{"compound": "(10-10) surface of GaN with one OH bonded to each outermost gallium atom and one H to each outermost nitrogen atom", "system": "etch step *NH + HF(g) → F (on 1 H) + *NH-H (HF splitting its H-F bond), in-plane cell area of 0.99 nm²", "method": "r2SCAN+rVV10", "remark": "the path only exchanges a proton, and ends with the molecule whole; charges from the smooth valence density", "net atomic charge of the reacting Ga in the TS from Bader analysis [e]": 1.62, "net atomic charge of the reacting N in the TS from Bader analysis [e]": -1.60, "net atomic charge of the reacting F in the TS from Bader analysis [e]": -0.82, "net atomic charge of the reacting H in the TS from Bader analysis [e]": 0.79}